DFT results

At the r2SCAN+rVV10 level, RbAgYBr6 (C2) shows a volume of 35.6 Å³/atom.
At the r2SCAN+rVV10 level, rhombohedral Cs1 K1 O1 (R3m) shows a mean Bader charge (Cs) of 0.70 e, a mean Bader charge (K) of 0.77 e and a mean Bader charge (O) of -1.47 e.
According to r2SCAN, orthorhombic Hf2 N1 Pt1 (Cmcm) has a volume of 15.0 Å³/atom.
At the r2SCAN+rVV10 level, triclinic C$_{16}$H$_{13}$ClO$_3$ (P$\bar{1}$) shows an electron density of states mass of 6.0 m_e, an effective density of conduction states at 300 K of 3.7e+20 per cm³, a distance to the next conduction band of 0.03 eV, a hole mass of 8.0 m_e, a hole density of states mass of 8.7 m_e and an effective density of valence states at 300 K of 6.5e+20 per cm³.
According to r2SCAN, trigonal Cs1 H8 K3 Zn2 (P$\bar{3}$m1) has an electrons per atom (filled shells, H 1s) of 1.6 and a band centre from the valence band top (filled shells, H 1s) of -1.29 eV.
At the r2SCAN level, monoclinic KVO$_2$(SO$_4$)·3H$_2$O (P2$_1$) shows an electrons per atom (filled shells, S 3p) of 1.2, a band centre from the valence band top (filled shells, S 3p) of -6.00 eV, an electrons per atom (filled shells, O 2p) of 4.9 and a band centre from the valence band top (filled shells, O 2p) of -2.66 eV.
According to r2SCAN, hexagonal Ge3 V5 (P6$_3$/mcm) has a shear modulus of 89.2 GPa, a Young's modulus of 216 GPa, a Poisson ratio of 0.21, a density of 6.85 g/cm³, a hydrostatic bulk modulus of 123 GPa and a universal anisotropy index of 0.32.
At the r2SCAN+rVV10 level, TlBiZnCl6 (P-31c) shows a volume of 29.5 Å³/atom.
According to r2SCAN+U, orthorhombic B3 Bi1 Ni1 O7 (Aem2) has an energy above hull of 0.0 meV/atom, a density of 6.20 g/cm³ and a formation energy with spin-orbit coupling of -2.177 eV/atom.
At the HSE06 level, monoclinic Mg2 S3 Zn1 (Cc) shows a calculated least direct gap of 4.10 eV and a calculated band gap with spin-orbit coupling of 4.08 eV.
At the r2SCAN+rVV10 level, orthorhombic Li1 Sc1 Se4 U1 (Imma) shows a mean Bader charge (Li) of 0.89 e, a mean Bader charge (Sc) of 1.81 e, a mean Bader charge (U) of 2.00 e and a mean Bader charge (Se) of -1.17 e.
According to r2SCAN, orthorhombic Hf3 Ni2 Zr1 (Fmm2) has a states at the Fermi level per eV per atom of its element (Hf 5d) of 0.80, a states at the Fermi level per eV per atom of its element (Zr 4d) of 0.72 and a states at the Fermi level per eV per atom of its element (Ni 3d) of 0.31.
At the HSE06 level, C₄H₇AgN₂O₃ (C222₁) shows a calculated band gap of 4.96 eV.
At the r2SCAN level, hexagonal La5 N1 Sn3 (P6$_3$/mcm) shows a permittivity at 633 nm (ε1) of 8.5 and a permittivity at 633 nm (ε2) of 15.
At the r2SCAN+rVV10 level, monoclinic Br6 K1 Rb1 Zn2 (C2/c) shows an electrons per atom (filled shells, Rb 4p) of 6.0, a band centre from the valence band top (filled shells, Rb 4p) of -9.14 eV, an electrons per atom (filled shells, K 3p) of 6.0, a band centre from the valence band top (filled shells, K 3p) of -12.09 eV, an electrons per atom (filled shells, Zn 3d) of 10 and a band centre from the valence band top (filled shells, Zn 3d) of -5.44 eV.
According to r2SCAN, rhombohedral Ag1 Mg4 Pt3 (R$\bar{3}$m) has a permittivity at 633 nm (ε1) of -12 and a permittivity at 633 nm (ε2) of 13.